Computed values

When HgSnSeTe [No. 186] is calculated with r2SCAN+rVV10, the harmonic mean of the directional hole effective masses is 0.312 m_e.

We ran HSEsol on LiBa2CuO4 [P4/mmm] (remark: doubtful) and found that its harmonic mean of the directional hole effective masses is 1.083 m_e.

When ordered ZnSe₀.₅Te₀.₅ [No. 31] is calculated with LDA (remark: doubtful), the harmonic mean of the directional hole effective masses is 0.172 m_e.

When BiTlNa₂Br₆ [No. 146] is calculated with r2SCAN, the harmonic mean of the directional hole effective masses is 0.952 m_e and the maximum zone-centre phonon frequency ω_max of the modelled cell is 161.7 1/cm.

When Hg₂SiSe₃S [No. 1] is calculated with r2SCAN, the harmonic mean of the directional hole effective masses is 0.694 m_e, the maximum zone-centre phonon frequency ω_max of the modelled cell is 482.6 1/cm and the energy relative to the composition-weighted average of Hg₂SiS₄ and Hg₂SiSe₄ in their I4̄ forms is 1.875 meV/atom.

We ran mBJ on K2CaZrS4 [P2/m] and found that its harmonic mean of the directional hole effective masses is 0.782 m_e.

When Ra₂Rb₂S₂O [No. 8] is calculated with r2SCAN+D4 (remark: doubtful), the harmonic mean of the directional hole effective masses is 1.292 m_e.

We ran r2SCAN on CdNaCsS₂ [No. 156] (remark: doubtful) and found that its harmonic mean of the directional hole effective masses is 1.062 m_e.

We ran r2SCAN on ordered Sn₀.₂₅Si₀.₇₅O₂ [No. 81] (remark: doubtful) and found that its harmonic mean of the directional hole effective masses is 4.789 m_e.

When Y₂SeH₄ [No. 166] is calculated with r2SCAN-L, the harmonic mean of the directional hole effective masses is 0.159 m_e.

We ran r2SCAN+D3(BJ)-ATM on NaScBa₂O₄ [No. 123] and found that its harmonic mean of the directional hole effective masses is 0.910 m_e.

We ran PBEsol on AlGaHgTe₂Se₂ [No. 5] and found that its harmonic mean of the directional hole effective masses is 0.219 m_e, its GH is 18.52 GPa, its Young's modulus (Voigt–Reuss–Hill average) is 46.94 GPa, its maximum zone-centre phonon frequency ω_max of the modelled cell is 341.5 1/cm, its energy relative to the composition-weighted average of HgGaAlTe₄ and HgGaAlSe₄ in their I4̄ forms is 7.953 meV/atom and its Poisson's ratio from the Hill-averaged bulk and shear moduli is 0.267.

When LaNaTe₂ [No. 166] is calculated with MS0, the harmonic mean of the directional hole effective masses is 0.889 m_e.

We ran r2SCAN on SrP₄ [No. 14] and found that its harmonic mean of the directional hole effective masses is 0.461 m_e.

When Rb2PdCl4 [P4/mmm] (on the lattice of K2PdCl4) is calculated with PBEsol (remark: doubtful), the harmonic mean of the directional hole effective masses is 2.609 m_e.

When BiBaKI₆ [No. 149] is calculated with WC, the harmonic mean of the directional hole effective masses is 1.534 m_e, the GH is 2.43 GPa, the Young's modulus (Voigt–Reuss–Hill average) is 6.70 GPa, the elastic stiffness c11 is 15.75 GPa and the elastic stiffness c12 is 11.26 GPa.

We ran WC on ordered Hg₀.₂₅Mg₀.₇₅Te₀.₅Se₀.₅ [No. 35] and found that its harmonic mean of the directional hole effective masses is 0.273 m_e.

We ran PBEsol on ordered Cs₀.₇₅Rb₀.₂₅I [No. 65] and found that its harmonic mean of the directional hole effective masses is 1.109 m_e, its GH is 4.61 GPa, its Young's modulus (Voigt–Reuss–Hill average) is 12.02 GPa, its Poisson's ratio from the Hill-averaged bulk and shear moduli is 0.305 and its longitudinal wave speed cL in a polycrystal is 2.073 km s⁻¹.

We ran PBEsol+D3(BJ) on ordered Zn₀.₅Hg₀.₅S [No. 31] and found that its harmonic mean of the directional hole effective masses is 0.503 m_e and its maximum zone-centre phonon frequency ω_max of the modelled cell is 325.7 1/cm.

When BiGa₃SeTe₅ [No. 8] is calculated with r2SCAN+rVV10 (remark: doubtful: the gap is so narrow that the bands may be inverted), the harmonic mean of the directional hole effective masses is 0.660 m_e.

We ran LAK on Cd₃PbSe₂S₂ [No. 5] and found that its harmonic mean of the directional hole effective masses is 1.218 m_e.

When Ra4TeSeF4 [Cmmm] is calculated with r2SCAN+rVV10 (remark: doubtful), the harmonic mean of the directional hole effective masses is 0.992 m_e.

We ran r2SCAN on BiIn₃Sb₄O₁₂ [No. 1] and found that its harmonic mean of the directional hole effective masses is 1.598 m_e and its maximum zone-centre phonon frequency ω_max of the modelled cell is 712.4 1/cm.

We ran r2SCAN on Rb2ZnO2 [I4/mmm] and found that its harmonic mean of the directional hole effective masses is 2.251 m_e.

We ran PBEsol on BiCs₂YSeS₃ [No. 6] and found that its harmonic mean of the directional hole effective masses is 0.456 m_e, its GH is 23.64 GPa, its Young's modulus (Voigt–Reuss–Hill average) is 59.59 GPa, its Poisson's ratio from the Hill-averaged bulk and shear moduli is 0.260 and its longitudinal wave speed cL in a polycrystal is 3.756 km s⁻¹.

When PbMg₂S₃ [No. 164] is calculated with TASK, the harmonic mean of the directional hole effective masses is 0.442 m_e.

When gallium tantalate (GaTaO₄) [No. 12] is calculated with r2SCAN (remark: doubtful), the harmonic mean of the directional hole effective masses is 2.639 m_e.

When ordered In₀.₅Ga₀.₅S [No. 31] is calculated with PBEsol, the harmonic mean of the directional hole effective masses is 0.491 m_e, the GH is 25.31 GPa, the Young's modulus (Voigt–Reuss–Hill average) is 61.57 GPa, the Poisson's ratio from the Hill-averaged bulk and shear moduli is 0.216 and the longitudinal wave speed cL in a polycrystal is 3.786 km s⁻¹.

We ran HSE06 on CdScCsCl₆ [No. 149] (remark: doubtful) and found that its harmonic mean of the directional hole effective masses is 7.803 m_e.

When SnCdNa₂O₄ [No. 82] is calculated with LDA (remark: doubtful), the harmonic mean of the directional hole effective masses is 1.134 m_e.

We ran PBEsol+D3(BJ) on ordered BiOBr₀.₅I₀.₅ [No. 99] (remark: doubtful: it relaxed to a cell whose proportions differ from the given one's by over 8%) and found that its harmonic mean of the directional hole effective masses is 0.647 m_e, its GH is 31.99 GPa, its Young's modulus (Voigt–Reuss–Hill average) is 80.65 GPa, its elastic stiffness c11 is 126.0 GPa and its elastic stiffness c12 is 64.15 GPa.

We ran r2SCAN on ordered Cd₀.₄Hg₀.₄Zn₀.₂S [No. 160] and found that its harmonic mean of the directional hole effective masses is 0.249 m_e.